tetragonal Ga₃BN₂P₂ (P4̄m2) was studied in r²SCANh, where its calculated band gap E_g equals 1.07 eV.
Within HSE06, cubic iron disilicide (Fm3̄m) (+0.5% equibiaxial strain in (111)) is found to have a calculated band gap E_g of 0.00 eV. Experimentally, FeSi2 (β, Cmce) has a band gap of 0.83 eV (single crystal, indirect, p-type, extrapolated to 0 K, exciton binding energy of 12.6 meV assumed, optical absorption).
tetragonal ZrAu₄ (I4/m) was studied in PBEsol, where its calculated band gap E_g equals 0.00 eV.
Within AM05, triclinic MgCdZnS₃ (P1) is found to have a calculated band gap E_g of 2.32 eV.